First-principles data

The reaction O-SiHCl2* + H → O-SiHCl* + HCl (ligand's removal by a hydrogen atom; following O-H* + SiHCl3 → O-SiHCl2* + HCl; the grafted Si is bonded to one O of the surface) on SiO₂(101) (α-cristobalite, 4.9 single silanols/nm²) (simulation box cross-sectional area: 1.63 nm2) was studied in HSE06-D3(BJ)//r²SCAN+rVV10 with a CCSD(T) cluster correction (remark: not checked against measurements), where its E_act (adsorbed reactants → TS) equals 0.97 eV, its energy of the transition state with respect to the infinitely separated reactants equals 0.95 eV, its backward activation energy from the adsorbed product complex equals 0.90 eV and its overall energy barrier including desorption (largest rise from any state to a subsequent one) equals 0.97 eV.